Simulation summary

dimagnesium plumbide (space group P-3m1); DFT-r2SCAN; density of states within about 0.2 eV of the Fermi level: 0.300 states/eV per atom; mean Fermi velocity: 11.18 10⁵ m/s
AuPdSn2 (space group P-3m1); DFT-PBE; density of states within about 0.2 eV of the Fermi level: 0.364 states/eV per atom; mean Fermi velocity: 9.341 10⁵ m/s
CaNi2P2 (space group I4/mmm); DFT-PBEsol; density of states within about 0.2 eV of the Fermi level: 0.425 states/eV per atom
4H-Ag (space group P63/mmc), (0001) surface, 11.7 Å film; PBE+D3(BJ); density of states within about 0.2 eV of the Fermi level: 0.286 states/eV per atom
vanadium(IV) oxide, (100) film, thickness ≈ 9 Å, S substituted for the outermost O; optB86b-vdW; density of states within about 0.2 eV of the Fermi level: 0.401 states/eV per atom; spin polarisation near the Fermi level: 80.06 %; largest spin moment on one atom: 1.405 μB
AuCuSn2, (10-10) film, thickness ≈ 8 Å, Ag substituted for the outermost Sn; DFT-PBE; density of states within about 0.2 eV of the Fermi level: 0.344 states/eV per atom
LaAgCu (space group P-6m2), (11-20) face, 4.6-Å-thick slab; DFT-PBE; density of states within about 0.2 eV of the Fermi level: 1.081 states/eV per atom
ordered Hf0.5Zr0.5Si2 (space group Amm2), (010) face, 7.4-Å-thick slab; DFT-PBE; density of states within about 0.2 eV of the Fermi level: 0.691 states/eV per atom
PtTe (space group R-3m), (10-11) face, 10.1-Å-thick slab; DFT-PBE; density of states within about 0.2 eV of the Fermi level: 0.576 states/eV per atom
tantalum disilicide (space group I4/mmm), (110) face, 9.3-Å-thick slab; DFT-PBE; density of states within about 0.2 eV of the Fermi level: 0.593 states/eV per atom
NbW (space group Cmmm), (100) face, 11.3-Å-thick slab; DFT-PBE; density of states within about 0.2 eV of the Fermi level: 1.201 states/eV per atom
ThCr2Si2-type LaPd2As2, (100) face, 6.4-Å-thick slab; DFT-PBE (remark: doubtful); density of states within about 0.2 eV of the Fermi level: 0.465 states/eV per atom